Calculated properties

* Y2Re3Ir (P63/mmc): DFT (r2SCAN) volume per atom 18.3 Å³ per atom
* YGeI (P-3m1), compare: mixture: DFT-PBEsol volume calculated with the PBEsol functional 29.15 Å³ per atom, E_f (PBEsol) -1.034 eV/atom
* CaB4O7 (Pmn21): at 0 K, r²SCAN largest clamped electro-optic coefficient 1.25 pm/V, n³r^S in the optimum orientation 6.6 pm/V, largest clamped electro-optic figure of merit n³r/ε with ε along the field 0.64 pm/V
* CsGa2SbSe2 (No. 115): hybrid DFT (HSE06) calculated direct gap E_g^dir 0.88 eV
* CaEr2Hg6 (No. 191): a learned potential, quasi-harmonic to first order, on a structure that the potential relaxed and DFT didn't orientationally averaged coefficient of linear thermal expansion α at 300 K from a machine-learned interatomic potential 21.9 ppm/K, Grüneisen γ (300 K, ML potential) 2.47, α_V K_T (300 K, ML potential) 4.37 MPa/K, lattice thermal expansion coefficient (1/a)(da/dT) at 300 K with an ML potential 7.0 ppm/K, linear thermal expansion coefficient along the b axis at 300 K from a machine-learned potential 7.0 ppm/K, thermal expansion coefficient along the c axis at 300 K from a machine-learned potential 51.8 ppm/K
* YNb3S6 (Cm): hybrid DFT (HSE06) calculated energy gap 0.91 eV
* LiSrH2I (No. 107): DFT (r2SCAN) energy above the convex hull of competing phases 98 meV atom⁻¹
* PbTi2O5 (Pmmn): DFT (r2SCAN) ΔH_f -2.80 eV/atom
* LaB2C4 (Cmmm): PBEsol, at 300 K with vibrations PBEsol volume at 300 K including vibrational effects 11.36 Å³ per atom
* BiThTe (No. 63): r²SCAN+rVV10, for the best-conducting or the mean polarisation ħω at interband Im ε = 1 (best-conducting or mean polarization) 0.44 eV, ħω_p of the lowest plasmon (most conductive polarisation or polarisation average) 15.04 eV
* MgZn2TeO6 (R3): DFT (r2SCAN) volume per atom 10.7 Å³ per atom
* GeP2 (P-421m): r²SCAN+rVV10 density ρ 3.59 g/cm³, energy above the convex hull of competing phases 2 meV atom⁻¹, cohesive energy (E_coh) 3.73 eV/atom
* MgZn (No. 194): DFT (r2SCAN) volume per atom 17.6 Å³ per atom
* GeNbS4 (No. 164): DFT (r2SCAN) density ρ 3.97 g/cm³, energy above the convex hull of competing phases 94 meV atom⁻¹, cohesive energy (E_coh) 4.40 eV/atom, total DOS at the Fermi energy 0.38 per eV per atom
* YCuZnP2 (No. 156): DFT (r2SCAN) high-frequency dielectric constant ε_∞ 15.61, min ω_opt(Γ) 86 1/cm, highest optical phonon frequency for q → 0 including the nonanalytic term 350 1/cm
* SrCu (P63/mmc): DFT-PBEsol total magnetic moment per atom 0.00 μ_B/atom
* SrPt2Sb2 (No. 129): DFT (r2SCAN) planar-surface α_s 42 %, LSPR quality factor −ε′/ε″ (λ = 633 nm) 0.25, R at 633 nm 52 %, daylight transmittance at a film thickness of 10 nm 38 %, absolute reflectance anisotropy between polarizations at 633 nm 1 points, imaginary part of the interband dielectric function averaged over 800–2500 nm 29.4
* NaInS2 (I-42d): G0W0 with spin-orbit coupling calculated energy gap 3.65 eV; vs measured: NaInS2 (R-3m): band gap 2.3 eV
* RuH (Fm-3m): isotropic Eliashberg theory in PBEsol isotropic Migdal–Eliashberg critical temperature 2.2 K
* Li2LaI3 (R-3m): DFT (r2SCAN) (remark: the magnetic order is undecided) largest site-resolved magnetic moment 0.07 μB, magnetization 0.01 T, magnitude of the spin polarisation of the Fermi-level density of states 15 %, energetic preference for ferromagnetism over the lowest-lying alternative ordering 2 meV per magnetic atom
* barium disilicide (No. 194): DFT (r2SCAN) total magnetic moment per atom 0.00 μ_B/atom
* NbS2I2 (No. 12): r²SCAN+D4 volume per atom 29.5 Å³ per atom
* Na2TlLuO4 (No. 13): DFT (r2SCAN) volume per atom 13.1 Å³ per atom
* potassium cyanate (No. 46): r²SCAN+rVV10 density ρ 2.18 g/cm³, cohesive energy (E_coh) 5.19 eV/atom